Computed values

Compound, Symmetry, Functional, Result
NbW3Mo4, "Pmmm, No. 47", r2SCAN, DOS(E_F) 0.46 per eV per atom
Ba11P10, "Immm, No. 71", HSE06, calculated minimum direct band gap 1.28 eV; calculated E_g (with SOC) 1.21 eV